Task: estimate the r2SCAN result for hexagonal HfTiWC (space group P-6m2).
Answer: a-axis lattice constant 3.075 Å, c-axis length 14.76 Å, ρ 11.60 g/cm3 and average nearest-neighbor distance ⟨d_NN⟩ 2.378 Å

Q: What does PBE+D3(BJ) give for AgBiSbI (space group R3m) (remark: doubtful)?
A: The isotropic shear modulus μ (Hill approximation) is 11.08 GPa, the Hill-averaged Young's modulus is 30.16 GPa, the c11 is 61.99 GPa, the c12 is 26.75 GPa, the c13 is 27.87 GPa and the c33 is 42.67 GPa.

Task: estimate the HSE06 result for monoclinic Pb5Se4Te (space group C2/m) (at 0.5 GPa).
Answer: calculated E_g 0.9 eV

Task: estimate the PBE result for BiScO3 (space group Pmm2).
Answer: ρ 6.534 g/cm3, average nearest-neighbor distance ⟨d_NN⟩ 2.158 Å, a-axis lattice constant 3.332 Å, cell length b 4.089 Å, c-axis length 5.632 Å and Bi-site bond length averaged over the 6 nearest neighbours 2.462 Å